PBEsol + non-self-consistent spin-orbit coupling on rescaled r2SCAN geometries predicts that an isolated [111] nanowire with a diameter of 0.63 nm, made of AlNb3 in Pm-3n (wire stoichiometry Al4Nb12, 16 atoms in the 1D unit cell, temperature 300 K, axial current flow) (remark: not checked against measurements; partly reconstructed from the ideal cut; functionals differ widely on its moments; its moments gain little, and may vanish with more k-points) has a ballistic conductance Gb with EF shifted by -0.2 eV of 1.63 G₀, a ballistic conductance Gb with EF shifted by -0.1 eV of 1.07 G₀, a ballistic conductance Gb with EF shifted by +0.1 eV of 1.22 G₀ and a ballistic conductance Gb with EF shifted by +0.2 eV of 1.64 G₀. PBEsol ΔSCF on r2SCAN+rVV10 geometries predicts that an O atom (bonded to C and Ir, and to Ir of the surface; one of 3 alike) of intact adsorbed Ir(acac)3 on pristine Ir(111) (surface coverage 0.63 nm⁻²) (remark: not checked against measurements) has a core-level O 1s binding-energy shift (relative to O bonded to C and Ir in gaseous Ir(acac)3, after adding the adsorbate-free surface's work function) of 0.06 eV. r2SCAN on r2SCAN+rVV10 geometries gives a C atom (in C3H7O; bonded to H, O and 2 C) of reacted AlMe2(OiPr) (split into Al (on N), 2 × CH3 (on Si) and C3H7O (on Si)) on bare (0001)-oriented β-Si3N4 surface (surface coverage 0.67 nm⁻²) (remark: the surface is metastable, as it has a lower form; other products may be lower) a Q_Bader of C (ground state) of 0.59 e, a Bader charge of C with the core hole (hole charge included) of -0.52 e and a number of electrons gained by the adsorbate on core-hole formation from Bader analysis, which overestimates the charge transfer of 0.15. ωB97M-V/C-PCM//B3LYP-D4 gives the aqueous reaction of water with the SiGe model cluster GeH2(SiH3)-OH that breaks the Ge–O bond (in neat water with 3 additional explicit waters, associative route) (remark: this method missed its lab check) a Gibbs free energy of the reactant complex relative to the separated reactants at 25 °C of 15.7 kJ mol⁻¹, a ΔGIM relative to the sum of the isolated reactants (adduct intermediate, T = 25 °C) of 107.6 kJ mol⁻¹ and a Gibbs energy ΔG of the post-reactive complex relative to the reactants at infinite separation (25 °C) of 15.0 kJ mol⁻¹. rev-vdW-DF2//r2SCAN+rVV10 predicts that the reaction Pb(C2H5)* + F* + Zn(C2H5)2(g) → Pb(C2H5)2* + ZnF(C2H5)(g) at a top Pb atom (originally bonded to 7 F) on β-PbF2 (111) surface (simulation cell with a 1.35 nm² cross-section parallel to the surface) (remark: not checked against measurements; a state may be metastable; includes a rearrangement of the surface; may include a rearrangement of the surface) has a ligand uptake energy (negative = exothermic) of 0.78 eV. r2SCAN ΔSCF predicts that an O atom (bonded to 3 W at 2.01 to 2.19 Å; 3.2 Å from the defect's centre; 1.1 Å outside the electrode's outer plane) at La on Hf's site (2.7 Å into the monoclinic HfO2(010) from the electrode's outer plane) in a stack of W(110)/m-HfO2(010)/W(110) MIM structure with 5.6 added oxygen atoms per nm² (remark: atoms' shifts narrowly missed their lab check; one small model of the interface; includes a wider rearrangement of the stack; atoms move off their sites; the oxide's binding energies are probably too high) has an O 1s XPS peak position in binding energy (EF = 0, calibrated to one measured peak) of 530.58 eV. r2SCAN+rVV10 gives ZrO2:Ga (6.25 cat%) in the monoclinic P21/c phase with compensating V_O on 1.56% of sites (coherent with the (001) plane of the polar phase at 0% biaxial strain, in its own most stable orientation, one SQS supercell (Zr30Ga2O63)) (remark: not checked against measurements) a relative energy with respect to the ferroelectric Pca2_1 film of -20.0 meV per formula unit. a mean-field microkinetic model on RPBE//rev-vdW-DF2 (worse than guessing on published processes) gives thermal ALD of copper on Cu(111) from Cu(hexafluoroacetylacetonate)(1,5-cyclooctadiene) with O2 as co-reactant (doses: 10 Pa for 2 s then 100 Pa for 10 s, with 5 s purges, cod: 1,5-cyclooctadiene, hfac: hexafluoroacetylacetonate) (remark: this model missed its lab check; the growth of metal is probably false, as such processes give oxides; the precursor already loosens a ligand as it lands; the model has no sink for the precursor's carbon, so any that stays limits growth; saturation is unsure, as dense layers rebuild the surface; no growth of Cu, with solid Cu2O favoured; that may be false, as this functional puts deposition too far uphill) a net Cu gain per ALD cycle at a substrate temperature of 100 °C of 0.00 atoms/nm², a net Cu gain per ALD cycle at a substrate temperature of 200 °C of 0.00 atoms/nm² and a net Cu gain per ALD cycle at a substrate temperature of 300 °C of 0.00 atoms/nm². r2SCAN+rVV10 gives a lone Sb adatom on an octahedrally coordinated (1T) ZrS2 monolayer (remark: not checked against measurements) an atomic adsorption energy with respect to the isolated atom (negative means binding) of -0.804 eV. optB88-vdW//rev-vdW-DF2 predicts that atomic Co adsorbed on Co/Si-terminated CoSi(100) precovered with 15.4 Si per nm² (1.56 nm² of surface per periodic cell) (remark: the same calculation in rev-vdW-DF2 missed its lab check on clean surfaces; the surface itself rearranges; the layer is metastable; the clean surface's cell may differ in width) has a change in E_ads with respect to the pristine surface (positive = less strongly bound) of -1.93 eV. harmonic transition-state theory on optB88-vdW//rev-vdW-DF2 predicts that the reaction C2* → 2 C* on Al/Cu-terminated η2-CuAl(001) (axes b < c < a) (remark: the same calculation in rev-vdW-DF2 missed its lab check on barriers; the surface itself rearranges) has a log10 of the forward rate coefficient in s⁻¹ at 200 °C of -13.9, a log10 of the forward rate coefficient in s⁻¹ at 300 °C of -9.2, a log10 of the forward rate coefficient in s⁻¹ at 400 °C of -6.0 and a base-10 logarithm of the per-site reverse rate constant in s⁻¹ at 300 °C and unit coverages of -3.5. GGA-PBEsol predicts that Co in P63/mmc (under a constant hydrostatic pressure of 8 GPa, in shear on (0001) along [1-100], other stresses relaxed, stress and strain counted from the hydrostatic state) has a true (Cauchy) shear stress when sheared by 1.4% of 1.73 GPa, a true (Cauchy) shear stress when sheared by 3.5% of 4.25 GPa, a true (Cauchy) shear stress when sheared by 7% of 7.75 GPa, a true (Cauchy) shear stress when sheared by 8.8% of 8.74 GPa, a true (Cauchy) shear stress when sheared by 9.6% of 8.86 GPa and a true (Cauchy) shear stress when sheared by 10.5% of 8.70 GPa. optB88-vdW//rev-vdW-DF2 predicts that the reaction Al(CH3)Cl2* → AlCl2* + CH3* on Al/Cu-terminated θ-CuAl2(101) (remark: the same calculation in rev-vdW-DF2 missed its lab check) has a transition-state energy relative to the adsorbed reactant of 0.56 eV and an ETS − E(gas-phase reactant) of -0.88 eV. r²SCAN gives H-decorated O vacancy near the interface of amorphous HfO2 on amorphous SiO2 (distance from interface 1 into the amorphous SiO2: 1.5 Å) (remark: one site in one model; the passivant doesn't stay bonded at the defect; its depth differs with its charge; the same calculation in HSE06 missed its lab check) a Fermi level above the amorphous HfO2 VBM at which charge states +3 and +1 have equal formation energy of 1.46 eV. RPBE on r2SCAN geometries predicts that a lanthanum dopant on a tungsten site in WN in Pm-3m (remark: not checked against measurements) has a solution energy of La relative to bulk La and bulk W of 3.85 eV. r²SCAN gives an O atom (neighbours Ga at 1.89 Å (which has 5 O), Ga at 2.00 Å (5 O), Zn at 2.06 Å (5 O), Ga at 2.07 Å (5 O); 3.49 Å from the defect) at interstitial H (charge -1; as H on metal; nearest metals Ga at 1.6 Å, Ga at 2.7 Å, Ga at 3.2 Å, Ga at 3.2 Å and Zn at 3.4 Å) in gallium zinc oxide (amorphous, 5 Ga per 1 Zn) (remark: not checked against measurements; a learned potential made the glass; usually not the lowest form at this charge; includes a lasting rearrangement of the glass; without the cell's charged background, about 0.2 eV higher per unit of positive charge; with the core hole its sign may differ) an O 1s binding energy shift without final-state effects, relative to the O average in the defect-free film of -0.67 eV and a change in the atom's initial-state O 1s binding energy on introducing the defect of -0.47 eV. CCSD(T)//ωB97X-D3(BJ) predicts that the gas-phase protolysis ScCl3 + CH3SH → Sc(CH3S)Cl2 + HCl (remark: the same calculation in ωB97M-V missed its lab check on transition metals' reaction enthalpies) has an enthalpy of reaction at 298 K of 73.3 kJ mol⁻¹. r2SCAN+rVV10 predicts that (001)-oriented polar orthorhombic Hf0.5Zr0.5O2 (space group Pca2_1) between short-circuited titanium-terminated TiN(111) electrodes (8 cation planes thick, ordered alloy, rock-salt TiN strained to fit the film, single domain, polarization counted from cubic fluorite, with Ga in place of all the outermost cations and 1/2 O removed for each outermost cation at its top interface, polarized toward the top interface, at the interface that the polarization points toward) (remark: not checked against measurements; an interface reacted) has an areal density of O(film)–Ti(electrode) contacts of 11.4 per nm², a d_min(O_film–Ti_electrode) of 1.97 angstrom, an avg. contact length, film O to electrode Ti of 2.01 angstrom, an areal density of Ga(film)–Ti(electrode) contacts of 22.7 per nm², a d_min(Ga_film–Ti_electrode) of 2.59 angstrom and an avg. contact length, film Ga to electrode Ti of 2.94 angstrom. GGA-PBEsol predicts that a single antimony adatom on the silicon (100)-(2×1) surface with one chlorine atom bonded to every dimer atom (remark: not checked against measurements; the adatom is metastable, as it's lower once it enters or rearranges the surface) has an atomic adsorption energy with respect to the isolated atom (negative means binding) of -0.080 eV. PBEsol on HSE06 geometries predicts that S on N's site next to a vacancy of Ga in wurtzite GaN in P63mc (charge -1, spin 1/2, about C1 symmetry, nucleus: Ga with 4 N at 1.94 to 1.95 Å, 4.73 Å from the atom with the most spin) has a ⁶⁹Ga quadrupolar coupling constant CQ of -1.33 MHz and a ∫(ρ↑ − ρ↓) dV over the atom's Voronoi cell of 0.003 electrons. rev-vdW-DF2 predicts that the band of the O-H stretch of weakly hydrogen-bonded OH bonded to Si (the lower in wavenumber of 2 such; one mode per cell) at the reacting site before the step O-HfI3* + NH3 → O-HfI2(NH2)* + HI (earlier: HfI4 binds at O-H and loses I as HI) on Q³ α-cristobalite SiO2(101) surface (4.9 SiOH nm⁻²) (cell covering 1.6 square nanometres) has a bond length averaged over the stretching bonds of 0.982 angstrom. r2SCAN+rVV10 on rev-vdW-DF2 geometries predicts that an ordered monolayer of the phosphonic acid C11H25O3P (R-PO(OH)2 → RPO3H* + ½ H2, R = undecyl) on pristine Au(111) (coverage 4.58 molecules nm⁻², 1 per surface cell) (remark: this kind of calculation missed its lab check; such changes were mostly too negative; without the herringbone reconstruction) has a Φ_coated − Φ_uncoated of -0.96 eV. rev-vdW-DF2 gives the reaction cyclo[CCH2CH2CHCHCH2CHCH]* + O* → cyclo[CCH2CH2CHCCH2CHCH]* + OH* on Rh(100) a carbon-hydrogen distance in the activated complex (bond being broken) of 1.40 angstrom, a H-O separation at the saddle point for the nascent bond of 1.33 angstrom, a TS imaginary mode frequency with a frozen slab (absolute value) of 1574 cm⁻¹, a Q_ads^TS (Bader, net) of -1.01 e and a change in forward activation energy on including zero-point energy of -0.13 eV. r2SCAN+rVV10 gives the band of the bend of CH bonded to two C and Ru (mixed with the C-C stretch of CH3 bonded to C; the 2nd highest in wavenumber of 4 such; 2 modes per cell) at the reacting site after the step Cu(acac)2 → Cu(acac)* + acac* on bare Ru(0001) surface (cell covering 1.0 square nanometres) (remark: such values missed their lab check in r2SCAN+rVV10; the product may have lower forms) a harmonic vibrational frequency of the band's lowest mode of 1155 cm⁻¹ and a harmonic wavenumber of the highest mode in the band of 1170 cm⁻¹. r2SCAN on r2SCAN+rVV10 geometries gives a (100) slab in vacuum with 7 cation layers cleaved from bulk rock-salt MgO (space group Fm-3m) (unpassivated slab, 3×3 in-plane supercell, 1 Sr in place of Mg per 79 Å², dopants in the second cation plane) (remark: not checked against measurements) a solution energy (taking up rock-salt SrO and giving off rock-salt MgO) of 2.835 eV per Sr and a change in the vacuum level difference across the slab relative to the undoped slab (surface closer to the dopants minus surface farther away) of 0.04 eV. r²SCAN gives As vacancy close to the GaAs(110)/HfO2 interface (at 3.1 Å into GaAs off interface 1, the GaAs (110) upper face bordering HfO2, with bonds to 4 Ga) (remark: one site in one model; one charge is only metastable; the defect moves or rebonds away from this site; the same calculation in HSE06 missed its lab check) a thermodynamic charge-state transition energy (-1/-2) from the valence band top of GaAs of 1.10 eV. r2SCAN ΔSCF gives an O atom (of a hydroxyl; neighbours Zn at 2.08 Å (which has 4 O), Zn at 2.08 Å (4 O), In at 2.17 Å (6 O); H at 0.987 Å; 0.99 Å from the defect) at interstitial H (charge +1; as a hydroxyl; nearest metals Zn at 2.5 Å, Zn at 2.5 Å, In at 2.6 Å, In at 2.7 Å and In at 2.8 Å) in amorphous In-Ga-Zn oxide (In:Ga:Zn = 1:3:2) (remark: a learned potential made the glass; without the cell's charged background, about 0.2 eV higher per unit of positive charge) an O 1s core-level shift (CLS) from the mean O binding energy in the pristine film of 1.65 eV. r2SCAN-D4/SMD//B3LYP-D4 gives the aqueous cleavage of the Si-O bond of Si(OSiH3)(OH)2-OSiH3 (a cluster model of SiO2) by HF2⁻ (4 further explicit waters, etchant at 1 mol/L, associative path) (remark: this method missed its lab check) a Gibbs free energy of the reactant complex relative to the separated reactants at 25 °C of 1.8 kJ mol⁻¹, a Gibbs energy of activation for TS1 measured from the separated reactants (Si-F formation and H transfer, 25 °C) of 31.7 kJ mol⁻¹, a G(first intermediate, adduct) − G(separated reactants) at 25 °C of 24.4 kJ mol⁻¹, a Gibbs energy ΔG of transition state 2 (transfer of hydrogen) relative to the infinitely separated reactants at 25 °C of 27.6 kJ mol⁻¹, a free energy of intermediate 2 (an adduct) with respect to the isolated reactants at 25 °C of 27.0 kJ mol⁻¹ and a Gibbs free energy of TS3 (Si-O bond cleavage) relative to the separated reactants at 25 °C of 31.6 kJ mol⁻¹. r2SCAN+rVV10 predicts that a shorted capacitor of tetragonal (P4mm) BaTiO3 (001) between Pt(001) electrodes (17 cation planes thick, ending in TiO2, fcc Pt strained to fit the film, abrupt single-domain model, with Sn in place of all the outermost cations at its top interface, polarized toward the top interface, reached by spontaneous reversal from the opposite polarity, planes counted from the interface that the polarization points away from) (remark: not checked against measurements) has an out-of-plane polar cation–anion displacement in cation layer 13 of 0.18 angstrom, an out-of-plane polar cation–anion displacement in cation layer 14 of 0.18 angstrom, an out-of-plane polar cation–anion displacement in cation layer 15 of 0.18 angstrom, an out-of-plane polar cation–anion displacement in cation layer 16 of 0.16 angstrom and an out-of-plane polar cation–anion displacement in cation layer 17 of 0.47 angstrom. r²SCAN gives a Zn atom (bonded to 4 O; 2.94 Å from the defect) at an O vacancy with one H 2.4 Å away (charge -1; as H on metal; the missing O was bonded to 1 In and 2 Zn; the metals nearest to the vacant site are Zn at 1.5 Å, Zn at 1.6 Å, In at 2.4 Å, Zn at 2.8 Å and Zn at 2.9 Å) in amorphous InGaZnO_x (In/Ga/Zn molar ratio 5/1/6) (remark: such values missed their lab check; a learned potential made the glass; it may ionize in a larger cell; metals trap two of the electrons, and in HSE06 such forms are almost never as stable as charge +1) a nuclear quadrupole coupling constant C_Q of ⁶⁷Zn of 24.1 MHz and an asymmetry ηQ of the quadrupole coupling tensor of 0.28. HSE predicts that a nitrogen–gallium defect pair (N_O–Ga_Al) in alpha-Al2O3 (q = +2, S = 1/2, approximately C1 symmetry) has a total spin population on the Al atoms of 0.02 electrons, a total spin population on the Ga atoms of 0.00 electrons, a total spin population on the N atoms of 0.73 electrons and a total spin population on the O atoms of 0.24 electrons. r2SCAN with semicore states gives an O atom (bonded to 3 In and 1 Ga at 2.14 to 2.29 Å) in indium gallium oxide (amorphous, 2 In per 1 Ga) (quenched structure 3, no defects) (remark: such values missed their lab check; a learned potential made the glass) a ¹⁷O QCC (C_Q) of 2.88 MHz.